Cr impurity at the bcc-Mo Σ19(116)[11̄0] STGB, area per solute atom of 0.61 nm²
functional: PBEsol
remark: only its sign in r2SCAN was checked against measurements
Rice-Wang strengthening energy per solute atom (positive = strengthening, negative = embrittling), solute left at its as-cleaved site: 0.97 eV

Hf at the Mo(110)/α-Al₂O₃(0001) coincidence interface with Al-terminated α-Al₂O₃, area per solute 0.77 nm², supercell with 11:4 surface cells, rotation angle 7.1°, in-plane strains in Al₂O₃ of 2.4% and -3.9%
functional: PBEsol
remark: the same calculation in r2SCAN missed its lab check; an idealized interface, with no sites tried inside the Al2O3; the cell's two interfaces act on each other across the thin layer
ΔW_sep per solute atom (Rice-Wang), solute on the Mo fracture surface, negative for embrittlement: 0.92 eV

Ru at the coincidence interface of Ir(111) with Si-terminated 3C-SiC(111), one solute atom per 0.77 nm², matched at 4:3 surface cells, rotated by 30°, SiC strained by 1.9% and 1.9%
functional: r2SCAN
remark: this method missed its lab check; an idealized interface, with no sites tried inside the SiC; the conductor would break within itself first; includes a transfer of charge that parted faces wouldn't have
Rice-Wang change in cleavage work per impurity atom (negative when embrittling), impurity left on the SiC side of the cleaved interface: 0.39 eV
change in interfacial work of separation ΔW_sep per area, solute on the SiC side after fracture: 0.08 J/m2

interstitial H at the coincident interface between θ-phase CuAl₂(001) with Al termination and WC-prototype TaN(0001) with Ta termination, area per solute 1.08 nm², supercell with 3:15 surface cells, rotation angle 15°, in-plane strains in TaN of 0.1% and -3.7%
functional: PBEsol
remark: the same calculation in r2SCAN missed its lab check; an idealized interface, with no sites tried inside the TaN; the conductor would break within itself first; the fracture surfaces are metastable
Rice-Wang change in cleavage work per impurity atom (negative when embrittling), impurity left on the TaN side of the cleaved interface: -1.28 eV